Calculated properties

According to r2SCAN meta-GGA, monoclinic CeSm2ErN4 (No. 10) has a total magnetic moment without the 4f contributions of Sm and Er of 0.00 μB per formula unit.

According to HSE06 hybrid DFT, monoclinic MgMnTi(PO4)3 (No. 9) has a theoretical band gap of 2.79 eV.

According to r2SCAN+rVV10, monoclinic CsMgBiPo3 (No. 11) has an energy above the ground-state hull of 12 meV atom⁻¹, an E_coh of 2.74 eV/atom, a mass density of 6.57 g/cm3 and an E_form (SOC) of -0.559 eV/atom.

At the r2SCAN+rVV10 level, monoclinic C14H14Cl2N2O4Pt (No. 15) shows an energy above the ground-state hull of 246 meV atom⁻¹, an E_coh of 4.90 eV/atom, a mass density of 2.30 g/cm3 and an E_form (SOC) of -0.297 eV/atom.

According to r2SCAN+rVV10, monoclinic C8H4F4O (No. 14) has an enthalpy of formation of -0.63 eV/atom.

According to r2SCAN meta-GGA, orthorhombic Pd5Pt2Al (No. 55) has a plasma frequency of 4.12 eV, a r.m.s. Fermi speed of 3.00 ×10⁵ m/s, a ρ·λ of 10.9 ×10⁻¹⁶ Ω m², a ħω_p,min of 3.47 eV, a maximum plasma energy ħω_p of 4.88 eV and a product of resistivity and electron mean free path along the most favourable axis of 8.62 ×10⁻¹⁶ Ω m².

According to r2SCAN meta-GGA, rhombohedral Li4FeH6 (No. 167) has a NN Fe–H separation of 1.60 angstrom and a NN Li–H separation of 1.95 angstrom.

At the r2SCAN meta-GGA level, Mn4FeGe3 (P-31m) shows a principal component of the electric field gradient at the iron site of -3.37 ×10²¹ V/m², an asymmetry parameter of the electric field gradient at Fe of 0.00, a principal component of the electric field gradient at the germanium site of 8.18 ×10²¹ V/m², an asymmetry parameter of the electric field gradient at Ge of 0.40, an abs(C_Q) for Ge of 38.8 MHz and a max. NQR freq. (Ge) of 6.38 MHz.